{"formula": "SiO2 on Si0.75Ge0.25(001) pseudomorphic to Si", "case": "O atom (bonded to 2 Si at 1.64 to 1.66 Å with an angle of 161°; 2.6 Å from the defect's centre; 2.9 Å into the amorphous SiO2 from the interface) at an O vacancy (charge 0; 2.2 Å into the amorphous SiO2 from the interface) in a stack", "xc": "HSE06 ΔSCF", "remark": "atoms' shifts narrowly missed their lab check; one small model of the interface; the alloy is an ordered stand-in", "O 1s CLS vs. the same atom with the defect absent [eV]": -0.31}
{"formula": "gaseous Te(NEtMe)2", "case": "name: bis(ethylmethylamido)tellurium", "xc": "ωB97M-V without VV10//ωB97X-D3(BJ)", "total dipole moment [D]": 1.18}
{"formula": "amorphous InGaZnO_x (In/Ga/Zn molar ratio 1/2/1)", "case": "Ga atom (with a share of the trapped electrons; neighbours O at 1.91, 1.92 and 1.95 Å; nearest metal In at 2.67 Å; 1.71 Å from the defect) at an O vacancy with one H 3.5 Å away (charge -1; as H on metal; the missing O was bonded to 1 In and 2 Ga; the metals nearest to the vacant site are In at 1.5 Å, Ga at 1.7 Å, In at 2.6 Å, Ga at 2.9 Å and Ga at 3.2 Å)", "xc": "LAK ΔSCF on r2SCAN geometries", "remark": "not checked against measurements; a learned potential made the glass; metals trap two of the electrons, and in HSE06 such forms are almost never as stable as charge +1; without the cell's charged background, about 0.2 eV higher per unit of positive charge", "ΔBE(Ga 2p) relative to the Ga mean in the defect-free film [eV]": -0.77}
{"formula": "a-In-Ga-O (cation ratio In:Ga = 1:5)", "case": "O atom (bonded to 1 In and 2 Ga at 1.80 to 2.08 Å), defect-free, quenched sample 5", "xc": "HSE06 on r2SCAN geometries", "remark": "such values missed their lab check; a learned potential made the glass", "nuclear quadrupole coupling constant C_Q of ¹⁷O [MHz]": 5.60}
{"formula": "orthorhombic molybdenum(VI) oxide", "case": "bromine atom occupying an oxygen lattice site (BrO), on the 4c site with 1 Mo neighbours at a mean 1.67 Å, in the growth that favours it most, with chemical potentials relative to the elements of -1.08 eV for Br and -1.59 eV for O", "xc": "r2SCAN+rVV10 with HSE06 band edges", "remark": "a lower state may be missing; not converged with the cell's size; not checked against measurements", "E_f(q = +1, EF = E_VBM) [eV]": -0.22, "ΔHf (EF = E_VBM + Eg/2) [eV]": 1.41}
{"formula": "amorphous In-Ga oxide (In:Ga = 3:1)", "case": "In atom (with a share of the trapped electrons; neighbours O at 2.10, 2.16, 2.17, 2.23 and 2.36 Å; nearest metal In at 3.21 Å; 2.29 Å from the defect) at an O vacancy (charge 0; the missing O was bonded to 4 In; nearest metals In at 1.7 Å, In at 2.3 Å, In at 2.6 Å, In at 2.7 Å and Ga at 2.9 Å)", "xc": "r²SCAN", "remark": "a learned potential made the glass; it may ionize in a larger cell", "s-electron gain inside the atomic sphere vs. the same atom with no defect": 0.05}
{"formula": "reaction Rh(EtCp)(cod)* → Rh(EtCp)* + cod* on Rh(211) precovered with 7.9 NH per nm²", "case": "1.78 nm² cell, cod: 1,5-cyclooctadiene", "xc": "harmonic transition-state theory on r2SCAN+rVV10//rev-vdW-DF2", "remark": "the same calculation in rev-vdW-DF2 missed its lab check on clean surfaces' barriers; the energy of spin polarization is rev-vdW-DF2's; DFT didn't follow the whole path; the slab's lower magnetic state isn't used; may be too fast, as any rise to the separated fragments isn't counted", "log10(kf/s⁻¹) at 200 °C": -6.0, "log10(kf/s⁻¹) at 300 °C": -2.6, "log10(kf/s⁻¹) at 400 °C": -0.2, "log10 of the reactive sticking probability at 300 °C, assuming no blocking by the layer": -10.3}
{"formula": "hydroxylated m-HfO2(001) surface at a bridging OH coverage of 7.6 nm⁻²", "case": "band of the O-H stretch of hydrogen-bonded OH bonded to two Hf (the higher in wavenumber of 2 such; one mode per cell) at the reacting site after the step O-H* + MoO2Cl2 → O-MoO2Cl* + HCl, 1.1 nm² cell", "xc": "r2SCAN+rVV10", "remark": "such values missed their lab check in r2SCAN+rVV10; the product may have lower forms", "harmonic normal-mode frequency [cm^-1]": 3346, "harmonic frequency with H replaced by D [cm^-1]": 2437}
{"formula": "Zr-O bond-breaking reaction in wet etching of Zr silicate by aqueous HCl (cluster model Zr(OSiH3)2(OH)-OSiH3)", "case": "3 further explicit waters, etchant at 1 mol/L, its parts already together, a path on which the metal first binds the new group", "xc": "r2SCAN-D4/SMD//B3LYP-D4", "remark": "this method missed its lab check; includes the metal's uptake of water; the metal may hold too few waters; forms with a further bridge, which can be much lower, were left out", "relative Gibbs energy of the pre-reactive complex (25 °C, separated reactants as zero) [kJ mol⁻¹]": -63.8, "free energy of the Zr–Cl bond-forming transition state TS1 relative to the isolated reactants at 25 °C [kJ mol⁻¹]": -20.4, "Gibbs free energy of the first intermediate (bond intact, new non-water ligand on the metal) relative to the separated reactants at 25 °C [kJ mol⁻¹]": -59.5, "Gibbs free energy of TS2 (3 H transfers) relative to the separated reactants at 25 °C [kJ mol⁻¹]": -21.9, "Gibbs free energy of the second intermediate (bond intact, new non-water ligand on the metal) relative to the separated reactants at 25 °C [kJ mol⁻¹]": -29.4, "free energy at 25 °C of the third activated complex (cleavage of the Zr-O bond) with the separated reactants taken as zero [kJ mol⁻¹]": -1.5}
{"formula": "initially bare Mo(100), then modified (added F: 1.3 per nm²)", "case": "recoil ejection of F from the surface, kick along the outward normal to the F atom, which has 2 F-Mo bonds to the surface and is outermost, 0.79 nm² cell at 0 K", "xc": "r2SCAN molecular dynamics", "remark": "this method missed its lab check on differences between elements' cohesive energies; the fragment may still share charge with the slab where its flight was stopped", "threshold recoil energy Eth [eV]": 5.62, "threshold recoil energy normalized to the frozen-atom removal energy": 1.02}
{"formula": "gaseous SnF2Cl2", "case": "name: dichlorodifluorotin", "xc": "binary-encounter-Bethe (BEB) theory on G0W0 levels//ωB97X-D3(BJ)", "remark": "not checked against measurements", "electron kinetic energy at the ionisation cross-section peak (E_peak) [eV]": 83}
{"formula": "post-reaction complex for the gas-phase ligand metathesis RhH2Cl + SiH4 → RhH3 + SiH3Cl", "case": "singlet", "xc": "ωB97X-D3(BJ)", "separation of the silicon and chlorine atoms between which the reaction forms a bond [Å]": 2.05, "Mayer bond index of the Si-Cl bond that the reaction creates": 1.17}
{"formula": "cyclo[CH2CH2CH2CH2CH] adsorbate on the Al/Cu-terminated (001) surface of CuAl in its η2 phase (axis setting b < c < a)", "xc": "rev-vdW-DF2", "remark": "this method missed its lab check", "E_form using CH4 gas and H2 gas as references [eV]": 3.15}
{"formula": "wurtzite aluminum nitride", "case": "defect pair of an aluminum monovacancy and a silicon atom occupying an aluminum lattice site (VAl–SiAl), charge -1, spin 1/2, about C1 symmetry", "xc": "PBEsol on HSE06 geometries", "total net spin on aluminum atoms [electrons]": 0.03, "total net spin on nitrogen atoms [electrons]": 0.97, "total net spin on silicon atoms [electrons]": 0.00}
{"formula": "bixbyite yttria", "case": "vanadium atom occupying an yttrium lattice site, on the Y site with 6 O neighbours at a mean 2.28 Å, net spin 1 μB at charge +3 and 0 μB at charge +2", "xc": "HSE", "remark": "the host also self-traps holes; from an extrapolated curve; such barriers missed their lab check, and real ones can be far lower", "Marcus barrier for hole capture in charge state +2 [eV]": 0.19}
{"formula": "the gas-phase abstraction Ti(N(CH3)2)2Cl2 + NH2 → Ti(CH3NCH2)(N(CH3)2)Cl2 + NH3", "xc": "ωB97X-D3(BJ)", "Hirshfeld charge of Ti in the first product [e]": 0.38, "r(N–H) for the bond formed in the second product [Å]": 1.01, "N–H Mayer bond order in the second product (new bond)": 1.00, "Hirshfeld partial charge q(N) in the second product [e]": -0.33}
{"formula": "nickel disilicide", "sg": "No. 225", "case": "interstitial germanium atom (Ge_i)", "xc": "r²SCAN", "remark": "not checked against measurements; it pushes an atom of Si off its site", "Ge defect formation energy (reference: elemental bulk Ge) [eV]": 4.88}
{"formula": "a-In-Ga-O (cation ratio In:Ga = 2:1)", "case": "O atom (neighbours In at 2.03 Å (which has 5 O), Ga at 2.08 Å (5 O), In at 2.26 Å (6 O), In at 2.33 Å (6 O); 2.65 Å from the defect) at an O vacancy holding one H (charge -1; as H on metal; the missing O was bonded to 2 In and 1 Ga; nearest metals Ga at 1.8 Å, In at 2.0 Å, In at 2.4 Å, In at 3.4 Å and In at 3.5 Å)", "xc": "r²SCAN", "remark": "such values missed their lab check; a learned potential made the glass; it may ionize in a larger cell; metals trap two of the electrons, and in HSE06 such forms are almost never as stable as charge +1; includes a lasting rearrangement of the glass", "nuclear quadrupole coupling constant C_Q of ¹⁷O [MHz]": 4.19, "EFG asymmetry parameter η": 0.04}
{"formula": "H-terminated Ge(111) (one H per surface Ge atom)", "case": "etch step Br2(g) → Br (on a further Ge) + Br (on the site's own Ge), with the surface's Ge-Ge and Ge-Ge (the named bond) parted, and Ge-H formed (the first reaction of Br2 near the Ge-Ge back bond of (*Ge)3GeH), 1.25 nm² cell", "xc": "transition-state theory on HSE06-D3(BJ)//r2SCAN+rVV10", "remark": "r2SCAN+rVV10 missed its lab check on barriers; a lower path may exist; another bond may react more easily", "log₁₀ of the barrier-crossing rate (s⁻¹ per free site) from the gas phase at 25 °C and 1 Torr": -4.8, "log₁₀ of the barrier-crossing rate (s⁻¹ per free site) from the gas phase at 250 °C and 1 Torr": -1.4, "log₁₀ of the barrier-crossing rate (s⁻¹ per free site) from the gas phase at 600 °C and 1 Torr": 0.5, "log10 of the rate constant in s⁻¹ for reaction from the adsorbed state at 25 °C": -1.1, "log10 of the rate constant in s⁻¹ for reaction from the adsorbed state at 250 °C": 5.1, "log10 of the rate constant in s⁻¹ for reaction from the adsorbed state at 600 °C": 8.5}
{"formula": "zinc-blende ZnS(110), with one H2S for each top Zn, a third of them split into SH and H", "case": "band of the rock of SH2 bonded to Zn (mixed with the wag of SH2 bonded to Zn; the lower in wavenumber of 2 such; 2 modes per cell) at the reacting site before the step S-H* + HfCl4 → S-HfCl3* + HCl, 1.2 nm² cell", "xc": "r2SCAN+rVV10", "minimum harmonic wavenumber among the band's modes [cm^-1]": 586, "harmonic frequency ω of the band's highest-frequency mode [cm^-1]": 596}
{"formula": "β-Si3N4(0001) covered with NH2 (6.0 nm⁻²) and NH (6.0 nm⁻²)", "case": "band of the Mo-N stretch of N bonded to Mo and Si (mixed with the Si-N stretch of N bonded to Mo and Si; twist of NH2 bonded to two Si; one mode per cell) at the reacting site before the step N-MoF5* + NH3 → N-MoF4(NH2)* + HF (earlier: MoF6 binds at N-H and loses F as HF; one surface proton had also moved), 1.5 nm² cell", "xc": "GGA-PBEsol", "remark": "not checked against measurements", "integrated IR absorption intensity per cell, polarised along the surface normal [km/mol]": 220}
{"formula": "surface reaction Al(CH3CH(CH2)CH3)Cl(ads) → Al(CH3CH(CH2)CH3)(ads) + Cl(ads) on Ni2Al3(10-11) with Al termination", "xc": "rev-vdW-DF2", "remark": "this method puts whole depositions too far uphill", "energy change of the surface reaction, each species adsorbed on its own [eV]": -0.47}
{"formula": "tetragonal PTO", "case": "nickel atom occupying a titanium lattice site (NiTi)", "xc": "HSE", "remark": "this charge state isn't settled", "closest nickel–oxygen distance, charge state -3 [Å]": 2.02, "nickel displacement from the lattice site in the -3 charge state [Å]": 0.03}
{"formula": "Ag", "sg": "Fm-3m", "case": "Sc on Ag's site at the coherent twin boundary on (111)", "xc": "r2SCAN (VASP)", "scandium Bader net charge at the nearest site to the fault plane [e]": 1.6, "minimum Sc–Ag separation for the site nearest the fault plane [Å]": 2.920, "Sc off-site displacement (site nearest the fault plane) [Å]": 0.00, "Q_Bader(Sc), far from the fault [e]": 1.6, "distance from Sc to its nearest Ag neighbor in the bulk-like region far from the fault [Å]": 2.917, "Sc off-site displacement (far from the fault plane) [Å]": 0.00}